Calculated properties

* Ba(IO₃)₂ (barium iodate) in No. 15: HSE06 hybrid DFT high-frequency dielectric constant 3.12, refractive index n 1.77, birefringence Δn 0.153, R (below E_g) 0.077, electronic polarizability volume 16.6 Å³ per formula unit
* ZnAl₂Te₄ (zinc aluminum telluride) in No. 111: HSE06 hybrid DFT high-frequency dielectric constant 7.24, refractive index n 2.69, birefringence Δn 0.006, R (below E_g) 0.210, electronic polarizability volume 34.1 Å³ per formula unit
* Ca2InAlO5 in Cmc21: HSE06 hybrid DFT high-frequency dielectric constant 3.46, refractive index n 1.86, birefringence Δn 0.057, R (below E_g) 0.091, electronic polarizability volume 11.7 Å³ per formula unit
* MnVF₄ in No. 65: r²SCAN+U and HSE06 high-frequency dielectric constant 2.34, ε_0 − ε_∞ 3.17, refractive index n 1.53, birefringence Δn 0.020, R (below E_g) 0.044, electronic polarizability volume 5.68 Å³ per formula unit
* GeI2 in P63mc: r²SCAN and r²SCAN+rVV10 high-frequency dielectric constant 7.26, ε_0 − ε_∞ 32.5, refractive index n 2.69, birefringence Δn 0.582, R (below E_g) 0.210, electronic polarizability volume 17.2 Å³ per formula unit
* SrHfTeO₆ in No. 163: HSE06 hybrid DFT high-frequency dielectric constant 3.21, refractive index n 1.79, birefringence Δn 0.191, R (below E_g) 0.080, electronic polarizability volume 13.4 Å³ per formula unit
* AgMg₂GaS₄ in No. 121: HSE06 hybrid DFT high-frequency dielectric constant 4.58, refractive index n 2.14, birefringence Δn 0.052, R (below E_g) 0.132, electronic polarizability volume 23.0 Å³ per formula unit
* MgMn₂O₈ in No. 164: HSE06 hybrid DFT high-frequency dielectric constant 3.24, refractive index n 1.80, birefringence Δn 0.072, R (below E_g) 0.082, electronic polarizability volume 14.6 Å³ per formula unit
* barium tetragermanate-type BaSi₄O₉ in No. 150: r2SCAN meta-GGA high-frequency dielectric constant 2.86, ε_0 − ε_∞ 5.70, refractive index n 1.69, birefringence Δn 0.037, R (below E_g) 0.066, electronic polarizability volume 15.0 Å³ per formula unit
* BaSrTa2O7 in Immm: HSE06 hybrid DFT high-frequency dielectric constant 4.00, refractive index n 2.00, birefringence Δn 0.056, R (below E_g) 0.111, electronic polarizability volume 19.0 Å³ per formula unit
* Dion–Jacobson CsNdTa₂O₇ in No. 123: r2SCAN meta-GGA (remark: has imaginary modes) high-frequency dielectric constant 3.95, refractive index n 1.99, birefringence Δn 0.098, R (below E_g) 0.109, electronic polarizability volume 20.3 Å³ per formula unit, largest ω_LO among the polar modes 921 cm-1
* CaCO₃ (calcium carbonate) in No. 2: r2SCAN meta-GGA high-frequency dielectric constant 2.68, ε_0 − ε_∞ 5.06, refractive index n 1.64, birefringence Δn 0.192, R (below E_g) 0.058, electronic polarizability volume 5.14 Å³ per formula unit [experimental value: CaCO3 (R-3c): refractive index 1.58 (powder, pigment average, visible); CaCO3 (calcite, R-3c): electronic permittivity 2.683 (in the basal plane, extrapolated from visible refractive index, refractive index dispersion), size of the birefringence 0.167 (single crystal, at 760 nm, 298 K)]